| crystal | space group | case | theory | remark | lowest optical phonon at the zone centre (negative if imaginary) [cm⁻¹] |
|---|---|---|---|---|---|
| BaNi2Sn2O7 | I4/mmm | - | PBEsol | not the ground state | 98.07 |
| Sc3Ni2Hg | P4/mmm | on the lattice of Sc3Ni2Zn | r2SCAN | - | 73.61 |